Computed values

unsupported 5-cation-layer slab model of the (111) surface of cubic fluorite CeO2 (Fm-3m), both in-plane lattice parameters strained by +2%, bare faces by one-shot HSE06 on r2SCAN+rVV10 orbitals and geometries (remark: not checked against measurements) => specific surface energy (mean of both faces, relative to the equally strained crystal) 0.9 J m-2, energy relative to the bulk cubic (fluorite, Fm-3m) phase without strain 345.5 meV per cation, energy of the equally strained crystal that it was cut from relative to the bulk cubic (fluorite, Fm-3m) phase without strain 34.6 meV per cation
a bilayer of GaSe-type GaInSe2 (Se-In-Ga-Se from the bottom) on SnSe2 with its upper layer shifted 1/6 of the cell's long diagonal from AbC CaaC stacking, sites lettered from the bottom, anions in capitals, strained to a common lattice, AbC AbbA is at 1/3 by r2SCAN+rVV10 (remark: not checked against measurements) => energy relative to AbC AbbA stacking 48.35 meV per unit cell, interlayer separation measured between the facing planes of atoms 3.567 angstrom, ΔV (top vacuum − bottom vacuum) 289.5 mV
polar Pca2₁ phase of ZrO2 with 12.5 cat.% Ce, biaxially strained (+2%) (001) film, single Zr28Ce4O64 SQS, coherent polarization reversal through the tetragonal structure by DFT (PBEsol) (remark: not checked against measurements) => ΔE between final and initial polarization states, E_final − E_initial, with dopants kept on their original sites 2.1 meV per formula unit, half the switched polarization along c 41.1 μC/cm2
*Al(CH2CHCH2)Cl → *AlCl + *CH2CHCH2 on the Al-terminated (10-11) facet of Ni2Al3 by rev-vdW-DF2 => Al-C bond length in the transition state (breaking bond) 2.76 angstrom, abs(ν_imag) at the TS, rigid slab 65 1/cm, zero-point energy correction to the forward activation energy 0.01 eV